Simulation summary

RPBE predicts that As substituting for Si at the (112)[1-10] symmetric tilt grain boundary in C11b WSi2 (one solute atom per 0.82 nm²) (remark: not checked against measurements; the solute relaxes over 1 Å off that site) has a lowest segregation energy, referenced to a substitutional site in bulk WSi2 (negative values favour segregation) of -0.75 eV.